Simulation summary

Formula; System; Functional; Remark; Gibbs energy of the fourth transition state relative to the separated reactants (Si-N breaks and H transfer, 25 °C) [kJ/mol]; Gibbs energy of the product complex relative to the separated reactants (25 °C) [kJ/mol]
Si–N bond scission by aqueous HF/HCl in the SiN_x model cluster SiF₃-NHSiH₃; 3 additional explicit water molecules, 1 M preassociated etchant, associative pathway; ωB97M-V/SMD//B3LYP-D4; this method missed its lab check; 12.5; -62.3